wurtzite aluminum nitride, Ge-on-Al substitution adjacent to a Mg-on-Al substitution, charge -1, spin 1/2, about C1 symmetry, nucleus: Al with 4 N at 1.86 to 1.91 Å, 3.15 Å from the atom with the most spin by DFT-HSE06 (remark: this charge is never the stable one; rough, as it's sensitive to the k-mesh; the isotropic part lacks core polarization) → ²⁷Al principal hyperfine constant Aii (smallest in magnitude) 9.42 MHz, aluminum-27 A-tensor principal value ranked second by magnitude 9.94 MHz, principal ²⁷Al hyperfine coupling of largest magnitude 13.5 MHz